Calculated properties

We ran SevenNet-l3i5+D3(BJ) (machine-learned potential) on Al2Sn2Si2O11 [P-1] and found that its volume is 14 Å³/atom.
When BSe [Fmm2, no. 42] is calculated with r2SCAN+D3(BJ), the volume is 16 Å³/atom.
When NbAgIn [Cmcm, no. 63] is calculated with DFT (r2SCAN), the volume is 19 Å³/atom.
When TiAg2Al [Fm-3m, no. 225] is calculated with r2SCAN+rVV10, the volume is 16 Å³/atom.